Compound & System & Theory & Remark & Electron-impact TICS at 10 eV [Å²] & Electron-impact TICS at 12 eV [Å²] & Electron-impact TICS at 15 eV [Å²] & Electron-impact TICS at 20 eV [Å²] & Electron-impact TICS at 30 eV [Å²] & Electron-impact TICS at 50 eV [Å²] \\
\hline
gaseous SeMe(SMe) & name: (methanethiolato)(methyl)selenium & binary-encounter-Bethe (BEB) theory on G0W0 levels//ωB97X-D3(BJ) & not checked against measurements & 0.515 & 1.54 & 3.46 & 7.03 & 11.7 & 14.9 \\
gaseous BMe2Ph & name: dimethyl(phenyl)borane & binary-encounter-Bethe (BEB) theory on Hartree-Fock orbitals with an ωB97M-V threshold & not checked against measurements & 0.307 & 1.04 & 2.81 & 7.10 & 13.5 & 18.9 \\
gaseous GaMe2(NH2) & name: amidodimethylgallium & binary-encounter-Bethe (BEB) theory on G0W0 levels//ωB97X-D3(BJ) & not checked against measurements & 0.0708 & 0.639 & 1.88 & 4.73 & 8.64 & 11.8 \\
gaseous Mn(OH)(hfac) & name: (hexafluoroacetylacetonato)(hydroxo)manganese & binary-encounter-Bethe (BEB) theory on G0W0 levels//ωB97X-D3(BJ) & not checked against measurements & 0.000448 & 0.351 & 1.43 & 4.69 & 11.5 & 19.0 \\
gaseous RuH(hfac)(CO)2 & name: dicarbonyl(hexafluoroacetylacetonato)hydridoruthenium & binary-encounter-Bethe (BEB) theory on Hartree-Fock orbitals with an ωB97M-V threshold & not checked against measurements & 0.0681 & 0.342 & 1.40 & 4.09 & 11.4 & 19.6 \\
gaseous PMe2(SMe) & name: (methanethiolato)dimethylphosphine & binary-encounter-Bethe (BEB) theory on G0W0 levels//ωB97X-D3(BJ) & not checked against measurements & 0.515 & 1.48 & 3.53 & 7.80 & 13.5 & 17.5 \\
gaseous BH & name: boron monohydride & binary-encounter-Bethe (BEB) theory on G0W0 levels//ωB97X-D3(BJ) & not checked against measurements & 0.0480 & 0.403 & 0.877 & 1.53 & 2.39 & 2.87 \\
gaseous TiCl3(hmds) & name: (bis(trimethylsilyl)amido)trichlorotitanium & binary-encounter-Bethe (BEB) theory on G0W0 levels//ωB97X-D3(BJ) & not checked against measurements & 0.0129 & 0.771 & 5.43 & 15.6 & 29.2 & 39.6 \\
gaseous AlMe2(NHMe) & name: dimethyl(methylamido)aluminium & binary-encounter-Bethe (BEB) theory on G0W0 levels//ωB97X-D3(BJ) & not checked against measurements & 0.148 & 0.788 & 2.43 & 6.15 & 11.2 & 15.0 \\
gaseous As2H4 & name: diarsane & binary-encounter-Bethe (BEB) theory on G0W0 levels//ωB97X-D3(BJ) & not checked against measurements & 0.237 & 0.924 & 2.82 & 5.50 & 8.71 & 10.4 \\
gaseous InH3(SMe2) & name: (dimethyl sulfide)trihydridoindium & binary-encounter-Bethe (BEB) theory on G0W0 levels//ωB97X-D3(BJ) & not checked against measurements & 0.0644 & 1.13 & 2.98 & 6.54 & 11.5 & 15.3 \\